Within PBE, ScRu3B (Pm-3m) is found to have a net spin moment of 0.00 Bohr magnetons per atom.